With PBEsol with spin–orbit coupling, we obtain for antiperovskite Sc₃SnC a temperature coefficient of resistivity at room temperature of 0.41 % per K, a ρ(77 K) of 2.1 μΩ·cm, a lowest 8 nm nanowire resistivity among the three axes at room temperature of 55 μΩ·cm, a current-weighted electron mean free path at room temperature of 8.6 nm, a Drude momentum relaxation time at room temperature of 24 fs and an electronic part of the thermal conductivity at room temperature derived from the electrical resistivity via the W–F law of 32 W/(m·K).

Calculations on intermetallic MgPdSn [F4̄3m] with PBEsol with spin–orbit coupling yield a temperature coefficient of resistivity at room temperature of 0.35 % per K, a ρ(77 K) of 1.2 μΩ·cm, a lowest 8 nm nanowire resistivity among the three axes at room temperature of 17 μΩ·cm, a current-weighted electron mean free path at room temperature of 15 nm, a Drude momentum relaxation time at room temperature of 14 fs and an electronic part of the thermal conductivity at room temperature derived from the electrical resistivity via the W–F law of 110 W/(m·K).

Calculations on titanium aluminum carbide 312 MAX phase with r2SCAN yield a temperature coefficient of resistivity at room temperature of 0.46 % per K, a ρ(77 K) of 1.0 μΩ·cm, a lowest 8 nm nanowire resistivity among the three axes at room temperature of 24 μΩ·cm, a current-weighted electron mean free path at room temperature of 12 nm, a Drude momentum relaxation time at room temperature of 27 fs and an electronic part of the thermal conductivity at room temperature derived from the electrical resistivity via the W–F law of 43 W/(m·K).

With r2SCAN, we obtain for zinc indium sulfide (ZnIn₅S₈) [F4̄3m] a temperature coefficient of resistivity at room temperature of 0.37 % per K, a ρ(77 K) of 11 μΩ·cm, a lowest 8 nm nanowire resistivity among the three axes at room temperature of 100 μΩ·cm, a current-weighted electron mean free path at room temperature of 5.2 nm, a Drude momentum relaxation time at room temperature of 8.1 fs and an electronic part of the thermal conductivity at room temperature derived from the electrical resistivity via the W–F law of 10 W/(m·K).

Calculations on Cu₃AsS₄ [P4̄3m] with r2SCAN yield a temperature coefficient of resistivity at room temperature of 0.37 % per K, a ρ(77 K) of 10 μΩ·cm, a lowest 8 nm nanowire resistivity among the three axes at room temperature of 120 μΩ·cm, a current-weighted electron mean free path at room temperature of 6.0 nm, a Drude momentum relaxation time at room temperature of 15 fs and an electronic part of the thermal conductivity at room temperature derived from the electrical resistivity via the W–F law of 10 W/(m·K).

With r2SCAN, we obtain for palladium indium selenide (Pd₅InSe) [P4/mmm] a temperature coefficient of resistivity at room temperature of 0.35 % per K, a ρ(77 K) of 5.9 μΩ·cm, a lowest 8 nm nanowire resistivity among the three axes at room temperature of 42 μΩ·cm, a current-weighted electron mean free path at room temperature of 7.5 nm, a Drude momentum relaxation time at room temperature of 13 fs and an electronic part of the thermal conductivity at room temperature derived from the electrical resistivity via the W–F law of 23 W/(m·K).

Calculations on intermetallic Ba₃Al₂Sn₂ [Immm] with r2SCAN yield a temperature coefficient of resistivity at room temperature of 0.35 % per K, a ρ(77 K) of 18 μΩ·cm, a lowest 8 nm nanowire resistivity among the three axes at room temperature of 71 μΩ·cm, a current-weighted electron mean free path at room temperature of 5.8 nm, a Drude momentum relaxation time at room temperature of 13 fs and an electronic part of the thermal conductivity at room temperature derived from the electrical resistivity via the W–F law of 7.6 W/(m·K).

With r2SCAN, we obtain for calcium rhodium boride (CaRh₃B₂) [P6/mmm] a temperature coefficient of resistivity at room temperature of 0.42 % per K, a ρ(77 K) of 1.1 μΩ·cm, a lowest 8 nm nanowire resistivity among the three axes at room temperature of 24 μΩ·cm, a current-weighted electron mean free path at room temperature of 27 nm, a Drude momentum relaxation time at room temperature of 36 fs and an electronic part of the thermal conductivity at room temperature derived from the electrical resistivity via the W–F law of 78 W/(m·K).

Calculations on TiTe₂ (titanium ditelluride) [R3̄m] with r2SCAN yield a temperature coefficient of resistivity at room temperature of 0.35 % per K, a ρ(77 K) of 16 μΩ·cm, a lowest 8 nm nanowire resistivity among the three axes at room temperature of 83 μΩ·cm, a current-weighted electron mean free path at room temperature of 4.2 nm, a Drude momentum relaxation time at room temperature of 9.0 fs and an electronic part of the thermal conductivity at room temperature derived from the electrical resistivity via the W–F law of 8.1 W/(m·K).

With r2SCAN, we obtain for PtGa [P213] a temperature coefficient of resistivity at room temperature of 0.35 % per K, a ρ(77 K) of 5.4 μΩ·cm, a lowest 8 nm nanowire resistivity among the three axes at room temperature of 60 μΩ·cm, a current-weighted electron mean free path at room temperature of 10 nm, a Drude momentum relaxation time at room temperature of 16 fs and an electronic part of the thermal conductivity at room temperature derived from the electrical resistivity via the W–F law of 26 W/(m·K).

With PBEsol with spin–orbit coupling, we obtain for ordered W₀.₇₅Mo₀.₂₅ [P4/mmm] a temperature coefficient of resistivity at room temperature of 0.37 % per K, a ρ(77 K) of 0.74 μΩ·cm, a lowest 8 nm nanowire resistivity among the three axes at room temperature of 16 μΩ·cm, a current-weighted electron mean free path at room temperature of 16 nm, a Drude momentum relaxation time at room temperature of 16 fs and an electronic part of the thermal conductivity at room temperature derived from the electrical resistivity via the W–F law of 120 W/(m·K).

With r2SCAN, we obtain for Zr2Sb [I4/mmm] a temperature coefficient of resistivity at room temperature of 0.36 % per K, a ρ(77 K) of 6.2 μΩ·cm, a lowest 8 nm nanowire resistivity among the three axes at room temperature of 48 μΩ·cm, a current-weighted electron mean free path at room temperature of 5.4 nm, a Drude momentum relaxation time at room temperature of 9.9 fs and an electronic part of the thermal conductivity at room temperature derived from the electrical resistivity via the W–F law of 20 W/(m·K).

Calculations on tetragonal molybdenum monoboride with r2SCAN yield a temperature coefficient of resistivity at room temperature of 0.43 % per K, a ρ(77 K) of 1.1 μΩ·cm, a lowest 8 nm nanowire resistivity among the three axes at room temperature of 24 μΩ·cm, a current-weighted electron mean free path at room temperature of 8.3 nm, a Drude momentum relaxation time at room temperature of 12 fs and an electronic part of the thermal conductivity at room temperature derived from the electrical resistivity via the W–F law of 55 W/(m·K).

With r2SCAN, we obtain for yttrium zirconium nitride (Y₂ZrN₃) [P3̄m1] a temperature coefficient of resistivity at room temperature of 0.46 % per K, a ρ(77 K) of 1.4 μΩ·cm, a lowest 8 nm nanowire resistivity among the three axes at room temperature of 37 μΩ·cm, a current-weighted electron mean free path at room temperature of 8.7 nm, a Drude momentum relaxation time at room temperature of 10 fs and an electronic part of the thermal conductivity at room temperature derived from the electrical resistivity via the W–F law of 33 W/(m·K).

With r2SCAN, we obtain for ScAl3 [R-3m] a temperature coefficient of resistivity at room temperature of 0.40 % per K, a ρ(77 K) of 1.3 μΩ·cm, a lowest 8 nm nanowire resistivity among the three axes at room temperature of 33 μΩ·cm, a current-weighted electron mean free path at room temperature of 15 nm, a Drude momentum relaxation time at room temperature of 20 fs and an electronic part of the thermal conductivity at room temperature derived from the electrical resistivity via the W–F law of 51 W/(m·K).

With r2SCAN, we obtain for palladium silicide (Pd₃Si) [Pnma] a temperature coefficient of resistivity at room temperature of 0.36 % per K, a ρ(77 K) of 4.2 μΩ·cm, a lowest 8 nm nanowire resistivity among the three axes at room temperature of 48 μΩ·cm, a current-weighted electron mean free path at room temperature of 14 nm, a Drude momentum relaxation time at room temperature of 26 fs and an electronic part of the thermal conductivity at room temperature derived from the electrical resistivity via the W–F law of 30 W/(m·K).

With r2SCAN, we obtain for Re3N [P-6m2] a temperature coefficient of resistivity at room temperature of 0.40 % per K, a ρ(77 K) of 1.6 μΩ·cm, a lowest 8 nm nanowire resistivity among the three axes at room temperature of 14 μΩ·cm, a current-weighted electron mean free path at room temperature of 6.5 nm, a Drude momentum relaxation time at room temperature of 8.8 fs and an electronic part of the thermal conductivity at room temperature derived from the electrical resistivity via the W–F law of 51 W/(m·K).

Calculations on intermetallic SrMg₂Pt [Cmcm] with r2SCAN yield a temperature coefficient of resistivity at room temperature of 0.36 % per K, a ρ(77 K) of 3.5 μΩ·cm, a lowest 8 nm nanowire resistivity among the three axes at room temperature of 24 μΩ·cm, a current-weighted electron mean free path at room temperature of 11 nm, a Drude momentum relaxation time at room temperature of 14 fs and an electronic part of the thermal conductivity at room temperature derived from the electrical resistivity via the W–F law of 38 W/(m·K).

Calculations on lithium nickel phosphide (LiNi₂P₂) [I4/mmm] with r2SCAN yield a temperature coefficient of resistivity at room temperature of 0.39 % per K, a ρ(77 K) of 2.7 μΩ·cm, a lowest 8 nm nanowire resistivity among the three axes at room temperature of 34 μΩ·cm, a current-weighted electron mean free path at room temperature of 6.4 nm, a Drude momentum relaxation time at room temperature of 11 fs and an electronic part of the thermal conductivity at room temperature derived from the electrical resistivity via the W–F law of 35 W/(m·K).

With PBEsol with spin–orbit coupling, we obtain for intermetallic TiW₃ [Immm] a temperature coefficient of resistivity at room temperature of 0.38 % per K, a ρ(77 K) of 1.4 μΩ·cm, a lowest 8 nm nanowire resistivity among the three axes at room temperature of 18 μΩ·cm, a current-weighted electron mean free path at room temperature of 9.4 nm, a Drude momentum relaxation time at room temperature of 14 fs and an electronic part of the thermal conductivity at room temperature derived from the electrical resistivity via the W–F law of 62 W/(m·K).

With PBEsol with spin–orbit coupling, we obtain for intermetallic Ta₄NbW [P4/mmm] a temperature coefficient of resistivity at room temperature of 0.36 % per K, a ρ(77 K) of 2.5 μΩ·cm, a lowest 8 nm nanowire resistivity among the three axes at room temperature of 19 μΩ·cm, a current-weighted electron mean free path at room temperature of 4.5 nm, a Drude momentum relaxation time at room temperature of 6.6 fs and an electronic part of the thermal conductivity at room temperature derived from the electrical resistivity via the W–F law of 49 W/(m·K).

With r2SCAN, we obtain for YB12 [Fm-3m] a temperature coefficient of resistivity at room temperature of 0.50 % per K, a ρ(77 K) of 0.57 μΩ·cm, a lowest 8 nm nanowire resistivity among the three axes at room temperature of 21 μΩ·cm, a current-weighted electron mean free path at room temperature of 22 nm, a Drude momentum relaxation time at room temperature of 19 fs and an electronic part of the thermal conductivity at room temperature derived from the electrical resistivity via the W–F law of 83 W/(m·K).

With r2SCAN, we obtain for HoAuAl [Pnma] a temperature coefficient of resistivity at room temperature of 0.35 % per K, a ρ(77 K) of 7.8 μΩ·cm, a lowest 8 nm nanowire resistivity among the three axes at room temperature of 36 μΩ·cm, a current-weighted electron mean free path at room temperature of 5.3 nm, a Drude momentum relaxation time at room temperature of 9.0 fs and an electronic part of the thermal conductivity at room temperature derived from the electrical resistivity via the W–F law of 18 W/(m·K).

With r2SCAN, we obtain for silver bismuth selenide (Ag₃BiSe₄) [I4̄2m] a temperature coefficient of resistivity at room temperature of 0.34 % per K, a ρ(77 K) of 30 μΩ·cm, a lowest 8 nm nanowire resistivity among the three axes at room temperature of 160 μΩ·cm, a current-weighted electron mean free path at room temperature of 2.9 nm, a Drude momentum relaxation time at room temperature of 8.1 fs and an electronic part of the thermal conductivity at room temperature derived from the electrical resistivity via the W–F law of 5.4 W/(m·K).

With PBEsol with spin–orbit coupling, we obtain for shandite-type Rh₃Tl₂S₂ a temperature coefficient of resistivity at room temperature of 0.35 % per K, a ρ(77 K) of 19 μΩ·cm, a lowest 8 nm nanowire resistivity among the three axes at room temperature of 98 μΩ·cm, a current-weighted electron mean free path at room temperature of 2.2 nm, a Drude momentum relaxation time at room temperature of 5.9 fs and an electronic part of the thermal conductivity at room temperature derived from the electrical resistivity via the W–F law of 7.2 W/(m·K).

With r2SCAN, we obtain for holmium copper germanide (HoCuGe) [P6₃mc] a temperature coefficient of resistivity at room temperature of 0.36 % per K, a ρ(77 K) of 6.0 μΩ·cm, a lowest 8 nm nanowire resistivity among the three axes at room temperature of 69 μΩ·cm, a current-weighted electron mean free path at room temperature of 20 nm, a Drude momentum relaxation time at room temperature of 33 fs and an electronic part of the thermal conductivity at room temperature derived from the electrical resistivity via the W–F law of 21 W/(m·K).

With r2SCAN, we obtain for Nb4CoSi [P4/mcc] a temperature coefficient of resistivity at room temperature of 0.37 % per K, a ρ(77 K) of 14 μΩ·cm, a lowest 8 nm nanowire resistivity among the three axes at room temperature of 92 μΩ·cm, a current-weighted electron mean free path at room temperature of 1.8 nm, a Drude momentum relaxation time at room temperature of 6.3 fs and an electronic part of the thermal conductivity at room temperature derived from the electrical resistivity via the W–F law of 7.1 W/(m·K).

With r2SCAN, we obtain for intermetallic Y₃Pd₅ [Cmcm] a temperature coefficient of resistivity at room temperature of 0.35 % per K, a ρ(77 K) of 4.4 μΩ·cm, a lowest 8 nm nanowire resistivity among the three axes at room temperature of 40 μΩ·cm, a current-weighted electron mean free path at room temperature of 11 nm, a Drude momentum relaxation time at room temperature of 19 fs and an electronic part of the thermal conductivity at room temperature derived from the electrical resistivity via the W–F law of 34 W/(m·K).

With PBEsol with spin–orbit coupling, we obtain for calcium iridium silicide (Ca₂IrSi) [R3m] a temperature coefficient of resistivity at room temperature of 0.35 % per K, a ρ(77 K) of 8.3 μΩ·cm, a lowest 8 nm nanowire resistivity among the three axes at room temperature of 47 μΩ·cm, a current-weighted electron mean free path at room temperature of 4.3 nm, a Drude momentum relaxation time at room temperature of 7.7 fs and an electronic part of the thermal conductivity at room temperature derived from the electrical resistivity via the W–F law of 17 W/(m·K).

With r2SCAN, we obtain for PrRhGe3 [I4mm] a temperature coefficient of resistivity at room temperature of 0.36 % per K, a ρ(77 K) of 4.6 μΩ·cm, a lowest 8 nm nanowire resistivity among the three axes at room temperature of 48 μΩ·cm, a current-weighted electron mean free path at room temperature of 7.7 nm, a Drude momentum relaxation time at room temperature of 11 fs and an electronic part of the thermal conductivity at room temperature derived from the electrical resistivity via the W–F law of 27 W/(m·K).

Calculations on intermetallic CaAg₈Zn₄ [I4/mmm] with r2SCAN yield a temperature coefficient of resistivity at room temperature of 0.35 % per K, a ρ(77 K) of 1.6 μΩ·cm, a lowest 8 nm nanowire resistivity among the three axes at room temperature of 17 μΩ·cm, a current-weighted electron mean free path at room temperature of 14 nm, a Drude momentum relaxation time at room temperature of 13 fs and an electronic part of the thermal conductivity at room temperature derived from the electrical resistivity via the W–F law of 88 W/(m·K).

With r2SCAN, we obtain for La₈As₄Se₃S [R3̄m] a temperature coefficient of resistivity at room temperature of 0.35 % per K, a ρ(77 K) of 3.6 μΩ·cm, a lowest 8 nm nanowire resistivity among the three axes at room temperature of 47 μΩ·cm, a current-weighted electron mean free path at room temperature of 9.9 nm, a Drude momentum relaxation time at room temperature of 15 fs and an electronic part of the thermal conductivity at room temperature derived from the electrical resistivity via the W–F law of 35 W/(m·K).